Simulation summary

Calculations on SrCo2B2O6 [I-42m] with PBE+U yield an atomic volume of 13.2 A^3/atom.